DFT results

At the DFT-r2SCAN level, an O atom (bonded to 1 In and 3 Ga; to 3 Ga without the defect; 2.98 Å from the defect) at an O vacancy (charge +2; the missing O was bonded to 1 In and 3 Ga; nearest metals Ga at 2.1 Å, Ga at 2.2 Å, Ga at 2.3 Å, In at 2.5 Å and Ga at 3.1 Å) in a-InGaZnO (In:Ga:Zn = 1:4:1) (remark: not checked against measurements; a learned potential made the glass; includes a lasting rearrangement of the glass; without the cell's charged background, about 0.2 eV higher per unit of positive charge; with the core hole its sign may differ) shows a ΔEB(O 1s, initial state) with respect to the pristine-film O average of 0.72 eV and a defect-induced initial-state shift in the O 1s binding energy of the same atom of 0.56 eV.
At the DFT-r2SCAN level, an O atom (bonded to 2 In and 2 Ga; 2.80 Å from the defect) at an O vacancy with one H 4.4 Å away (charge +1; as H on metal; the missing O was bonded to 1 In and 2 Ga; the metals nearest to the vacant site are Ga at 2.1 Å, Ga at 2.5 Å, In at 2.7 Å, In at 3.1 Å and Ga at 3.2 Å) in amorphous In-Ga oxide (In:Ga = 2:1) (remark: not checked against measurements; a learned potential made the glass; without the cell's charged background, about 0.2 eV higher per unit of positive charge; with the core hole its sign may differ) shows a ΔEB(O 1s, initial state) with respect to the pristine-film O average of 0.04 eV and a defect-induced initial-state shift in the O 1s binding energy of the same atom of 0.14 eV.
According to DFT-r2SCAN, an O atom (bonded to 4 In; 3.48 Å from the defect) at an O vacancy (charge 0; the missing O was bonded to 3 In and 1 Zn; nearest metals In at 1.6 Å, Zn at 1.8 Å, In at 2.0 Å, In at 2.9 Å and In at 3.7 Å) in amorphous In-Zn mixed oxide with a molar In-to-Zn ratio of 2:1 (remark: not checked against measurements; a learned potential made the glass; includes a lasting rearrangement of the glass; with the core hole its sign may differ) has a ΔEB(O 1s, initial state) with respect to the pristine-film O average of 0.24 eV and a defect-induced initial-state shift in the O 1s binding energy of the same atom of 0.12 eV.
According to DFT-r2SCAN, an O atom (bonded to 3 In and 1 Ga; 3.11 Å from the defect) at an O vacancy (charge 0; the missing O was bonded to 1 In and 2 Ga; nearest metals In at 1.5 Å, Ga at 1.6 Å, Ga at 2.4 Å, Zn at 2.7 Å and In at 3.4 Å) in a-InGaZnO (In:Ga:Zn = 3:1:1) (remark: not checked against measurements; a learned potential made the glass; with the core hole its sign may differ) has a ΔEB(O 1s, initial state) with respect to the pristine-film O average of 0.31 eV and a defect-induced initial-state shift in the O 1s binding energy of the same atom of -0.04 eV.